Compound  Space group  Case  Method  Result
Cu  Fm-3m  randomly placed Ta atoms on Cu sites, 12.0 per 100 lattice sites  PBEsol  typical dNN(Ta–Ta) 2.70 angstrom; typical nearest-neighbor distance from Ta to Cu 2.58 angstrom; typical dNN(Cu–Cu) 2.49 angstrom
Al  No. 225  randomly distributed substitutional Ta on Al sites, 2.9 per 100 lattice sites  PBEsol  typical dNN(Ta–Ta) 4.41 angstrom; typical nearest-neighbor distance from Ta to Al 2.79 angstrom; typical dNN(Al–Al) 2.81 angstrom